At the SevenNet-0 (machine-learned potential) level, tetragonal Na$_2$MnZnAs$_2$ (P$\bar{4}$m2, no. 115) shows a ΔE$_f$ of -0.4 eV per atom.
According to PET-OMAD-S (machine-learned potential), trigonal CuAl$_3$ (P$\bar{3}$m1, no. 164) has a ΔE$_f$ of 0.0 eV per atom.
According to r2SCAN+rVV10, SnGe3S4 (Pm) (remark: doubtful: it includes the strain energy of another functional's geometry) has a ΔE$_f$ of -0.4 eV per atom.
At the DFT-LDA level, willemite-II trisilicon tetranitride (I$\bar{4}$3d, no. 220) shows a ΔE$_f$ of -1.4 eV per atom. In the lab, Si3N4 (β, P63) shows a formation enthalpy of -827.8 kJ/mol.
According to PET-OMat-S (machine-learned potential), Ga4Al2P3Sb3 (Pm) has a ΔE$_f$ of -0.2 eV per atom.
According to SevenNet-0 (machine-learned potential), tetragonal BaAl$_2$HfO$_6$ (I$\bar{4}$2m, no. 121) has a ΔE$_f$ of -2.9 eV per atom.
At the r²SCAN level, ZnNiTe2 (P-3m1) (remark: doubtful: it includes the strain energy of another functional's geometry) shows a ΔE$_f$ of -0.1 eV per atom.
According to DFT-LDA, tetragonal NaAg$_2$BiS$_4$ (I$\bar{4}$2m, no. 121) has a ΔE$_f$ of -0.3 eV per atom.
At the PBE+D3(BJ) level, orthorhombic ordered MoS$_{1.5}$Te$_{0.5}$ (Imm2, no. 44) shows a ΔE$_f$ of -0.8 eV per atom.
At the r2SCAN+D3(BJ) level, tetragonal ordered Cd$_{0.5}$Hg$_{0.5}$Cl$_2$ (P$\bar{4}$m2, no. 115) (remark: doubtful: it includes the strain energy of another functional's geometry) shows a ΔE$_f$ of -1.1 eV per atom.
According to rev-vdW-DF2, wurtzite zinc monosulfide (P6$_3$mc, no. 186) (wurtzite-type initial configuration) (remark: doubtful: it includes the strain energy of another functional's geometry) has a ΔE$_f$ of -0.9 eV per atom. In experiments on ZnS (sphalerite, F-43m), the formation enthalpy is -205.98 kJ/mol (298.15 K).
According to GGA-PBEsol, PdNiSi (P-62m) has a ΔE$_f$ of -0.7 eV per atom.
At the MACE-MPA-0 (machine-learned potential) level, tetragonal YBi$_2$O$_4$Br (P4/mmm, no. 123) shows a ΔE$_f$ of -2.2 eV per atom.
According to DFT-LDA, GaAlAsSb (Pmm2) has a ΔE$_f$ of -0.2 eV per atom.
At the RPBE level, monoclinic HfZr$_2$TiO$_8$ (P2/m, no. 10) (remark: doubtful: it includes the strain energy of another functional's geometry) shows a ΔE$_f$ of -3.2 eV per atom.
At the DFT-LDA level, orthorhombic BaSrZr$_2$O$_6$ (Amm2, no. 38) (remark: doubtful: it includes the strain energy of another functional's geometry) shows a ΔE$_f$ of -3.7 eV per atom.